Relaxed structures from a DFT study of Mg on Ga's site at the As core of the Frank partial of vacancy type in GaAs (F-43m)

They can include metastable forms and reference structures, such as a clean host or a free molecule. Learned potentials proposed many of the starting structures, and made any amorphous part.

The defect in the dipole's cell (As308Ga307Mg, charge -1), relaxed in r2SCAN:
616
Lattice="21.3215 -21.2769 -1.8854 20.0624 21.2769 1.9412 0 0 16.0337" pbc="T T T"
As 23.978 -11.881 0.048
Ga 26.302 -11.053 0.025
As 26.296 -8.59 0.029
Ga 21.704 -7.754 0.047
Ga 28.54 -7.614 0.001
As 33.073 -7.465 0.029
Ga 7.861 -6.651 0.043
As 21.707 -5.307 0.045
As 28.51 -5.205 0.018
Ga 24.01 -4.545 0.036
As 7.897 -4.186 0.032
Ga 30.554 -3.88 0.03
As 35.274 -3.733 0.049
Ga 10.259 -3.629 -0.039
Ga 3.338 -2.97 0.029
As 24.1 -2.11 0.032
Ga 29.543 -1.696 0.035
Ga 26.365 -1.227 0.018
As 3.468 -0.487 0.042
As 37.697 -0.351 0.047
As 19.098 -18.336 0.089
Ga 21.486 -17.578 0.093
As 21.589 -15.115 0.071
Ga 23.955 -14.348 0.062
Ga 16.95 -14.089 0.072
As 17.003 -11.622 0.061
Ga 19.352 -10.943 0.06
Ga 12.435 -10.405 0.073
As 19.379 -8.491 0.055
As 12.45 -7.952 0.082
Ga 14.817 -7.394 0.058
Ga 35.268 -6.262 0.051
As 14.85 -4.965 0.063
Ga 17.192 -4.326 0.064
Ga 37.628 -2.849 0.054
As 17.252 -1.906 0.085
Ga 19.567 -1.172 0.068
Ga 12.621 -0.617 0.119
Ga 14.965 2.155 0.222
Mg 10.871 3.836 0.387
As 12.613 1.721 0.953
Ga 9.57 7.459 1.726
As 9.57 9.956 1.849
As 7.407 6.131 1.924
As 14.09 7.669 1.947
Ga 11.687 11.315 1.907
Ga 27.505 -14.319 2.027
As 27.496 -11.808 2.026
Ga 29.704 -10.639 1.974
As 29.773 -8.171 2.01
Ga 25.156 -7.771 2.036
As 8.96 -7.585 2.049
Ga 31.889 -6.778 2.029
As 25.15 -5.317 2.039
Ga 27.409 -4.385 2.022
As 31.89 -4.268 2.031
As 4.484 -3.856 2.032
Ga 6.87 -3.201 2.045
Ga 34.048 -2.924 2.044
As 27.724 -1.953 2.027
Ga 23.004 -1.253 2.046
As 7.117 -0.704 2.042
As 34.064 -0.295 2.039
Ga 4.78 0.294 2.026
Ga 38.938 0.46 2.047
Ga 31.876 0.999 2.03
As 23.014 1.175 2.041
Ga 25.317 1.951 2.032
As 4.963 2.793 2.017
Ga 7.391 3.545 2.002
As 32.159 3.481 2.02
Ga 34.543 4.039 2.021
As 25.314 4.357 2.024
As 18.526 4.532 2.039
Ga 27.657 4.926 2.02
Ga 20.822 5.306 2.023
As 34.656 6.526 2.01
As 27.734 7.357 2.005
As 20.851 7.743 1.996
Ga 30.113 7.858 2.007
Ga 23.166 8.477 1.998
Ga 16.335 8.585 1.979
As 30.133 10.31 1.998
As 23.19 10.918 1.983
As 16.309 11.027 1.955
Ga 25.53 11.597 1.988
Ga 18.611 11.865 1.967
As 25.558 14.041 1.977
As 18.632 14.32 1.955
Ga 20.97 15.098 1.966
As 21.031 17.556 1.958
As 22.671 -18.41 2.098
Ga 17.933 -17.479 2.091
As 25.143 -15.162 2.062
As 18.065 -14.998 2.079
Ga 20.431 -14.272 2.076
As 20.483 -11.807 2.066
As 13.553 -11.333 2.068
Ga 22.825 -11.047 2.054
Ga 15.906 -10.715 2.072
As 22.843 -8.586 2.051
As 15.927 -8.267 2.073
Ga 18.274 -7.622 2.064
Ga 11.308 -6.978 2.055
As 18.298 -5.185 2.067
As 11.316 -4.498 2.054
Ga 20.613 -4.457 2.058
Ga 13.72 -4.123 2.058
As 20.696 -2.02 2.058
As 13.702 -1.724 2.055
Ga 16.082 -1.078 2.071
As 16.27 1.316 2.071
Ga 18.539 2.104 2.054
Ga 13.938 5.287 2.226
As 11.551 4.806 2.821
As 12.785 1.49 3.434
As 10.836 6.964 3.744
Ga 12.915 8.305 3.942
As 12.897 10.732 3.934
As 15.146 14.258 3.945
As 17.492 17.601 3.947
As 19.947 20.874 3.945
Ga 26.296 -11.052 4.033
As 26.293 -8.588 4.039
As 12.449 -7.938 4.041
Ga 28.527 -7.591 4.011
As 33.072 -7.438 4.04
As 28.502 -5.19 4.028
Ga 30.554 -3.88 4.033
As 35.275 -3.722 4.047
Ga 3.335 -2.974 4.029
Ga 29.543 -1.697 4.017
Ga 19.564 -1.167 4.049
Ga 26.371 -1.237 4.049
As 3.462 -0.492 3.998
Ga 1.139 0.395 3.99
As 30.538 0.501 4.039
Ga 35.356 0.526 4.035
Ga 21.887 2.02 4.039
Ga 15.097 2.129 4.012
As 35.615 3.057 4.031
Ga 3.747 3.637 3.997
As 28.744 4.115 4.043
As 21.924 4.453 4.03
Ga 31.13 4.48 4.038
Ga 24.231 5.192 4.039
As 31.218 6.936 4.018
Ga 33.581 7.485 4.018
As 24.281 7.62 4.001
As 17.451 7.786 3.998
Ga 26.62 8.272 3.987
Ga 19.745 8.59 4.002
As 26.647 10.703 3.986
As 19.751 11.035 3.978
Ga 29.022 11.238 3.996
Ga 15.135 11.781 3.958
Ga 22.076 11.792 3.984
As 22.113 14.246 3.973
Ga 24.466 14.954 3.984
Ga 17.462 15.132 3.957
Ga 19.859 18.397 3.955
As 19.099 -18.336 4.098
Ga 21.487 -17.582 4.1
As 21.591 -15.117 4.081
Ga 23.958 -14.351 4.068
Ga 16.949 -14.094 4.086
As 23.976 -11.882 4.057
As 17.003 -11.625 4.082
Ga 19.353 -10.944 4.073
Ga 12.44 -10.39 4.057
As 19.381 -8.492 4.073
Ga 21.708 -7.756 4.062
Ga 14.813 -7.369 4.079
Ga 7.862 -6.664 4.054
Ga 35.273 -6.245 4.055
As 21.711 -5.309 4.064
As 14.836 -4.935 4.084
Ga 24.016 -4.549 4.051
Ga 17.187 -4.326 4.069
As 7.895 -4.207 4.055
Ga 37.631 -2.842 4.061
As 24.103 -2.114 4.057
As 17.25 -1.907 4.054
Ga 12.677 -0.834 4.095
As 37.701 -0.346 4.051
Ga 8.216 0.077 4.145
As 26.404 1.145 4.05
As 19.593 1.264 4.069
As 8.57 2.572 4.075
As 15.195 4.514 4.124
Ga 17.455 5.356 4.062
Ga 10.259 -3.668 4.153
Ga 11.067 3.007 4.378
As 10.324 -1.257 4.769
Ga 28.618 1.825 4.803
Ga 9.537 7.413 5.831
As 9.59 9.939 5.831
As 7.372 6.134 5.912
Ga 11.684 11.35 5.925
Ga 27.509 -14.319 6.045
As 27.499 -11.806 6.034
Ga 29.714 -10.639 5.961
As 29.772 -8.166 6.006
Ga 31.89 -6.766 6.041
Ga 27.419 -4.389 6.045
As 31.885 -4.253 6.045
As 4.445 -3.879 6.037
Ga 6.808 -3.209 6.037
As 27.749 -1.957 6.047
As 6.875 -0.716 6.045
As 34.126 -0.326 6.048
Ga 4.651 0.309 6.012
Ga 31.936 0.876 6.04
Ga 25.226 1.911 6.042
As 4.949 2.797 5.992
As 32.156 3.416 6.031
Ga 7.379 3.574 6.048
Ga 34.528 4.031 6.035
As 25.351 4.34 6.025
Ga 27.68 5.06 6.023
Ga 20.84 5.3 6.043
As 34.654 6.519 6.026
As 14.007 7.531 5.971
As 27.718 7.456 6.012
As 20.873 7.74 6.001
Ga 30.113 7.884 6.015
Ga 16.261 8.522 5.993
Ga 23.183 8.482 6.004
As 30.137 10.334 6.007
As 23.194 10.92 5.99
As 16.287 10.988 5.969
Ga 25.537 11.579 5.995
Ga 18.593 11.846 5.977
As 25.561 14.026 5.989
As 18.623 14.309 5.965
Ga 20.963 15.092 5.972
As 21.026 17.553 5.961
As 22.676 -18.409 6.106
Ga 17.934 -17.481 6.1
As 25.147 -15.161 6.074
As 18.067 -15 6.09
Ga 20.433 -14.273 6.084
As 20.487 -11.807 6.077
As 13.541 -11.305 6.078
Ga 22.829 -11.048 6.066
Ga 15.897 -10.701 6.087
As 22.849 -8.587 6.064
As 15.913 -8.248 6.094
Ga 25.163 -7.771 6.051
As 8.972 -7.582 6.064
Ga 18.264 -7.614 6.077
Ga 11.353 -7.089 6.069
As 25.157 -5.318 6.054
As 18.279 -5.177 6.082
As 11.397 -4.668 6.076
Ga 20.598 -4.454 6.068
Ga 13.732 -4.022 6.086
Ga 34.067 -2.941 6.054
As 20.65 -2.018 6.072
As 13.853 -1.589 6.086
Ga 22.967 -1.259 6.057
Ga 16.199 -1.039 6.071
Ga 38.951 0.459 6.058
As 22.945 1.169 6.053
As 16.139 1.364 6.079
Ga 18.451 2.116 6.058
As 18.547 4.541 6.072
Ga 13.972 5.077 6.151
As 12.002 3.562 6.587
As 10.303 -1.186 7.305
Ga 28.617 1.83 7.276
As 10.757 7.05 7.848
Ga 12.613 -0.484 7.898
Ga 12.861 8.326 7.944
As 12.907 10.755 7.932
Ga 28.55 -7.619 8.039
As 28.517 -5.209 8.047
As 7.898 -4.169 8.05
Ga 10.263 -3.593 7.967
Ga 3.342 -2.971 8.042
Ga 26.365 -1.229 8.038
Ga 8.189 0.197 7.968
Ga 1.153 0.394 8.031
As 30.536 0.502 8.04
As 26.403 1.152 8.035
As 8.609 2.764 8.029
As 35.616 3.054 8.038
Ga 3.756 3.632 7.99
As 28.74 4.125 8.014
As 21.947 4.452 8.04
Ga 31.128 4.485 8.019
Ga 24.248 5.192 8.016
As 31.218 6.943 8.019
Ga 33.577 7.505 8.024
As 24.282 7.621 8.014
As 17.473 7.807 7.99
Ga 26.62 8.272 8.033
Ga 19.765 8.597 7.996
As 26.645 10.702 8.012
As 19.757 11.039 7.983
Ga 29.016 11.245 8.011
Ga 15.131 11.814 7.958
Ga 22.079 11.791 7.991
As 22.104 14.24 7.98
As 15.153 14.287 7.951
Ga 24.451 14.94 7.987
Ga 17.468 15.151 7.963
As 17.502 17.616 7.954
Ga 19.871 18.409 7.964
As 19.98 20.884 7.955
As 19.1 -18.337 8.105
Ga 21.487 -17.579 8.106
As 21.593 -15.116 8.089
Ga 23.96 -14.349 8.08
Ga 16.952 -14.089 8.093
As 23.984 -11.882 8.068
As 17.005 -11.62 8.087
Ga 26.308 -11.052 8.052
Ga 19.355 -10.94 8.081
Ga 12.436 -10.387 8.094
As 26.303 -8.591 8.053
As 19.381 -8.488 8.079
As 12.443 -7.931 8.105
Ga 21.707 -7.753 8.068
As 33.071 -7.431 8.051
Ga 14.797 -7.327 8.097
Ga 7.865 -6.628 8.058
Ga 35.273 -6.244 8.071
As 21.708 -5.305 8.069
As 14.811 -4.875 8.117
Ga 24.012 -4.546 8.057
Ga 17.172 -4.303 8.086
Ga 30.558 -3.879 8.057
As 35.277 -3.721 8.066
Ga 37.633 -2.843 8.071
As 24.098 -2.11 8.056
As 17.216 -1.883 8.117
Ga 29.545 -1.697 8.063
Ga 19.541 -1.162 8.09
As 3.481 -0.488 8.052
As 37.702 -0.347 8.064
Ga 35.357 0.523 8.061
As 19.567 1.269 8.063
Ga 21.869 2.019 8.063
Ga 15.018 2.146 8.114
Ga 17.455 5.387 8.081
As 15.199 4.54 8.153
Ga 10.369 4.639 8.162
As 12.619 1.919 8.36
Ga 9.474 7.62 9.816
Ga 7.325 3.59 9.95
As 7.386 6.169 9.94
As 14.108 7.675 9.932
As 9.536 10.07 9.896
Ga 11.689 11.362 9.931
Ga 27.412 -4.386 10.046
As 4.473 -3.866 10.048
As 27.726 -1.954 10.048
Ga 4.781 0.283 10.048
Ga 31.878 1 10.047
Ga 25.304 1.954 10.05
As 4.931 2.789 10.009
As 32.16 3.482 10.038
Ga 34.544 4.04 10.04
As 25.311 4.361 10.044
Ga 27.655 4.93 10.039
Ga 20.865 5.311 10.044
As 34.658 6.528 10.029
As 27.734 7.363 10.023
As 20.865 7.749 10.013
Ga 30.112 7.869 10.025
Ga 23.176 8.484 10.015
Ga 16.348 8.6 9.986
As 30.133 10.325 10.016
As 23.196 10.925 10
As 16.314 11.043 9.964
Ga 25.536 11.604 10.005
Ga 18.617 11.874 9.983
As 25.564 14.047 9.994
As 18.635 14.329 9.971
Ga 20.974 15.103 9.983
As 21.034 17.561 9.973
As 22.665 -18.413 10.115
Ga 17.937 -17.483 10.109
As 25.141 -15.162 10.087
As 18.068 -15.002 10.096
Ga 20.433 -14.275 10.093
Ga 27.503 -14.319 10.054
As 20.487 -11.81 10.083
As 27.499 -11.807 10.062
As 13.552 -11.324 10.085
Ga 22.828 -11.05 10.072
Ga 15.901 -10.695 10.089
Ga 29.708 -10.639 10.06
As 22.847 -8.588 10.069
As 15.919 -8.238 10.09
As 29.774 -8.171 10.063
Ga 25.16 -7.773 10.058
As 8.967 -7.557 10.068
Ga 18.269 -7.605 10.082
Ga 11.313 -6.933 10.078
Ga 31.893 -6.78 10.066
As 25.154 -5.319 10.058
As 18.283 -5.165 10.087
As 11.309 -4.444 10.075
Ga 20.603 -4.447 10.075
As 31.892 -4.269 10.06
Ga 13.673 -3.897 10.093
Ga 6.853 -3.209 10.08
Ga 34.051 -2.926 10.066
As 20.676 -2.009 10.079
As 13.578 -1.429 10.093
Ga 22.988 -1.247 10.064
Ga 16.023 -1.034 10.099
As 7.096 -0.736 10.068
As 34.066 -0.295 10.057
Ga 38.943 0.459 10.065
As 22.995 1.181 10.063
As 16.196 1.353 10.081
Ga 18.487 2.114 10.074
As 18.582 4.54 10.06
Ga 14.02 5.274 10.148
As 11.567 4.87 10.429
As 10.858 6.926 11.687
Ga 12.913 8.302 11.916
As 12.898 10.732 11.939
Ga 28.521 -7.587 12.05
Ga 3.332 -2.975 12.042
Ga 29.544 -1.696 12.038
As 3.458 -0.493 12.016
Ga 1.135 0.391 12.013
As 8.416 2.591 12.017
As 35.617 3.055 12.048
Ga 3.735 3.638 12
As 31.219 6.942 12.034
Ga 33.581 7.491 12.035
As 24.284 7.625 12.022
As 17.469 7.813 12.008
Ga 26.623 8.28 12.007
Ga 19.76 8.604 12.018
As 26.653 10.713 12.004
As 19.757 11.045 11.994
Ga 29.027 11.261 12.015
Ga 15.135 11.783 11.968
Ga 22.081 11.796 12.002
As 22.112 14.246 11.991
As 15.147 14.259 11.961
Ga 24.462 14.95 11.998
Ga 17.463 15.133 11.973
As 17.494 17.602 11.964
Ga 19.86 18.398 11.971
As 19.953 20.874 11.959
As 19.102 -18.34 12.118
Ga 21.491 -17.584 12.122
As 21.59 -15.119 12.101
Ga 23.955 -14.354 12.09
Ga 16.949 -14.096 12.097
As 23.974 -11.885 12.079
As 17.005 -11.627 12.087
Ga 26.294 -11.055 12.062
Ga 19.353 -10.943 12.085
Ga 12.443 -10.377 12.073
As 26.291 -8.59 12.064
As 19.381 -8.491 12.081
As 12.447 -7.921 12.056
Ga 21.707 -7.755 12.073
As 33.079 -7.472 12.064
Ga 14.798 -7.311 12.08
Ga 7.864 -6.656 12.083
Ga 35.272 -6.262 12.076
As 21.71 -5.308 12.073
As 28.5 -5.186 12.056
As 14.806 -4.854 12.079
Ga 24.013 -4.546 12.063
Ga 17.17 -4.296 12.089
As 7.895 -4.198 12.089
Ga 30.554 -3.879 12.059
As 35.276 -3.733 12.067
Ga 37.63 -2.848 12.079
As 24.1 -2.111 12.067
As 17.211 -1.873 12.077
Ga 19.537 -1.152 12.067
Ga 26.366 -1.231 12.061
As 37.702 -0.35 12.068
As 30.539 0.502 12.054
Ga 35.357 0.524 12.053
As 26.404 1.15 12.061
As 19.548 1.279 12.097
Ga 21.856 2.024 12.06
Ga 15.12 2.197 12.072
Ga 10.768 3.314 12.053
As 28.743 4.119 12.061
As 21.925 4.458 12.066
Ga 31.13 4.484 12.055
As 15.262 4.571 12.088
Ga 24.232 5.195 12.066
Ga 17.512 5.392 12.062
Ga 10.254 -3.642 12.188
Ga 8.191 0.065 12.152
As 12.717 1.781 12.205
Ga 12.655 -0.646 12.324
As 10.309 -1.228 12.85
Ga 28.619 1.828 12.815
As 7.39 6.113 13.936
Ga 9.654 7.252 13.902
As 9.63 9.832 13.872
Ga 11.688 11.302 13.95
Ga 29.737 -10.686 13.976
As 29.78 -8.201 14.024
Ga 4.626 0.315 14.041
As 4.915 2.797 14.009
As 32.158 3.416 14.045
Ga 34.529 4.03 14.049
As 25.352 4.343 14.049
Ga 13.949 5.096 14.036
Ga 27.681 5.063 14.043
As 34.655 6.519 14.04
As 14.006 7.543 13.951
As 27.721 7.46 14.03
As 20.867 7.739 14.022
Ga 30.116 7.89 14.031
Ga 16.261 8.524 13.999
Ga 23.179 8.481 14.025
As 30.141 10.342 14.022
As 23.194 10.92 14.008
As 16.286 10.986 13.979
Ga 25.538 11.582 14.015
Ga 18.592 11.844 13.994
As 25.563 14.03 14.006
As 18.621 14.306 13.982
Ga 20.961 15.09 13.99
As 21.023 17.551 13.979
As 22.681 -18.411 14.133
Ga 17.933 -17.481 14.116
As 25.151 -15.162 14.095
As 18.064 -15.001 14.103
Ga 20.428 -14.274 14.101
Ga 27.522 -14.34 14.069
As 20.483 -11.808 14.09
As 27.505 -11.823 14.054
As 13.542 -11.308 14.089
Ga 22.822 -11.047 14.081
Ga 15.899 -10.706 14.084
As 22.844 -8.586 14.077
As 15.916 -8.254 14.072
Ga 25.155 -7.767 14.065
As 8.974 -7.589 14.084
Ga 18.265 -7.616 14.084
Ga 11.354 -7.09 14.092
Ga 31.892 -6.788 14.057
As 25.152 -5.314 14.067
As 18.282 -5.178 14.082
As 11.401 -4.664 14.095
Ga 20.599 -4.454 14.075
Ga 27.409 -4.376 14.06
As 31.889 -4.271 14.062
Ga 13.736 -4.016 14.132
As 4.445 -3.872 14.055
Ga 6.809 -3.201 14.073
Ga 34.066 -2.949 14.071
As 20.651 -2.018 14.074
As 27.744 -1.947 14.059
Ga 22.967 -1.258 14.066
Ga 16.189 -1.016 14.119
As 6.87 -0.686 14.084
As 34.125 -0.331 14.064
Ga 38.946 0.455 14.077
Ga 31.937 0.876 14.056
As 22.945 1.17 14.06
Ga 25.226 1.914 14.052
Ga 18.42 2.121 14.112
As 12.102 3.42 14.065
Ga 7.332 3.562 14.054
As 18.513 4.547 14.11
Ga 20.817 5.299 14.076
As 13.845 -1.578 14.22
As 16.09 1.39 14.17
Ga 28.619 1.829 15.287
As 10.31 -1.193 15.377
As 10.894 6.616 15.877
Ga 8.199 0.157 15.989
As 26.404 1.154 16.045
As 8.51 2.655 16.033
Ga 3.765 3.636 16.029
As 28.743 4.123 16.029
Ga 31.131 4.484 16.033
Ga 24.239 5.192 16.037
As 31.219 6.941 16.032
Ga 33.578 7.502 16.037
As 24.28 7.62 16.033
As 17.442 7.783 16.009
Ga 12.82 8.177 15.96
Ga 19.74 8.58 16.014
As 12.886 10.646 15.952
As 26.645 10.701 16.03
As 19.747 11.027 16
Ga 29.018 11.238 16.031
Ga 15.109 11.753 15.977
Ga 22.072 11.784 16.008
As 15.139 14.242 15.97
As 22.102 14.236 15.997
Ga 24.451 14.941 16.002
Ga 17.455 15.127 15.982
As 17.493 17.599 15.973
Ga 19.863 18.398 15.983
As 19.971 20.876 15.974
Ga 1.14 0.393 16.05
As 30.537 0.502 16.054
Ga 35.354 0.523 16.076
As 19.594 1.259 16.075
Ga 21.888 2.017 16.076
As 35.616 3.054 16.053
As 21.936 4.451 16.065
Ga 17.34 5.356 16.103
Ga 26.619 8.271 16.052
As 15.031 4.554 16.17
